First-principles data

CrMn2Ni9 (P4/mmm) / r²SCAN / resistivity times mean free path along worst axis 17.6 ×10⁻¹⁶ Ω m² / spin polarisation of current 9 %
orthorhombic LaRuAl (Pnma, #62) / r²SCAN / resistivity times mean free path along worst axis 37.8 ×10⁻¹⁶ Ω m²
tetragonal InSn2Bi (P4/mmm, #123) / r²SCAN+rVV10 / resistivity times mean free path along worst axis 11.3 ×10⁻¹⁶ Ω m²
tetragonal Ti3Rh2Au (P4/mmm, #123) / r²SCAN / resistivity times mean free path along worst axis 14.8 ×10⁻¹⁶ Ω m² / spin polarisation of current 4 %
orthorhombic Sc2ZrCo (Cmcm, #63) / r²SCAN / resistivity times mean free path along worst axis 52.3 ×10⁻¹⁶ Ω m²
GeIrS4 (C2/m) / r²SCAN+rVV10 / resistivity times mean free path along worst axis 45.9 ×10⁻¹⁶ Ω m²
Hf4AuIn (P4/mmm) / r²SCAN / resistivity times mean free path along worst axis 23.0 ×10⁻¹⁶ Ω m²
tetragonal La2Rh3AuSn4 (P-4m2, #115) / r²SCAN / resistivity times mean free path along worst axis 28.5 ×10⁻¹⁶ Ω m²
orthorhombic YIr2Al5 (Immm, #71) / r²SCAN / resistivity times mean free path along worst axis 16.6 ×10⁻¹⁶ Ω m²
YbFeNiGe2 (I-4m2) / r²SCAN / resistivity times mean free path along worst axis 25.4 ×10⁻¹⁶ Ω m²
trigonal TaBS (P-3m1, #164) / r²SCAN+rVV10 / resistivity times mean free path along worst axis 956 ×10⁻¹⁶ Ω m²
orthorhombic CaRhGa2 (Cmcm, #63) / r²SCAN / resistivity times mean free path along worst axis 21.7 ×10⁻¹⁶ Ω m²